B3LYP-D4/C-PCM with no outer waters predicts that MoO₄²⁻ (aq) (tetrahedral, singlet) has a Mo–O(oxido) bond length of 1.773 angstrom.
B3LYP-D4/C-PCM with no outer waters gives [MoO(OH)₂(H₂O)₃]+ in aqueous media (distorted octahedral, doublet) a Mo–O(oxido) bond length of 1.681 angstrom, a Mo–O_OH distance of 1.912 angstrom, a shortest bond distance between molybdenum and an aqua ligand of 2.181 angstrom and a maximum Mo–O(water) bond length of 2.312 angstrom.